Simulation summary

Ta7Fe3B8 [P6/mmm] by r2SCAN => shortest B–B distance 1.82 Å, shortest Fe–B bond length 2.34 Å, shortest Ta–B bond length 2.39 Å
RbCuScBr6 [P1] by r2SCAN+rVV10 => shortest Cu–Br bond length 2.43 Å, shortest Sc–Br bond length 2.52 Å, shortest Rb–Br bond length 3.36 Å
BaSrCuGe3 [Fmmm] by r2SCAN => shortest Cu–Ge bond length 2.39 Å, shortest Sr–Ge bond length 3.40 Å, shortest Ba–Ge bond length 3.44 Å
PdAu2 [R-3m] by r2SCAN => shortest Pd–Au bond length 2.82 Å
BaPb2P2 [R-3m] by r2SCAN+rVV10 => shortest Pb–P bond length 2.81 Å, shortest Ba–P bond length 3.20 Å
Cd[B(OH)4]2·2H2O [P2/c] by r2SCAN+rVV10 => shortest H–O bond length 0.97 Å, shortest B–O bond length 1.46 Å, shortest Cd–O bond length 2.28 Å
RbBeInCl4 [P21/m] by r2SCAN+rVV10 => shortest Be–Cl bond length 2.01 Å, shortest In–Cl bond length 3.06 Å, shortest Rb–Cl bond length 3.21 Å
RbNi3(CO3)4 [R32] by r2SCAN+U => shortest C–O bond length 1.26 Å, shortest Ni–O bond length 1.98 Å, shortest Rb–O bond length 2.65 Å
Pt2Cu5 [C2/c] by r2SCAN => shortest Cu–Cu distance 2.51 Å, shortest Pt–Cu bond length 2.56 Å
NpBrCl2 [Cc] by r2SCAN+rVV10 => shortest Np–Cl bond length 2.72 Å, shortest Np–Br bond length 2.90 Å
YCuZnAl2 [I4mm] by r2SCAN => shortest Cu–Zn bond length 2.37 Å, shortest Cu–Al bond length 2.45 Å, shortest Y–Zn bond length 3.08 Å
Hf2Ni2Pd [P4/mbm] by r2SCAN => shortest Ni–Ni distance 2.46 Å, shortest Hf–Ni bond length 2.55 Å, shortest Ni–Pd bond length 2.74 Å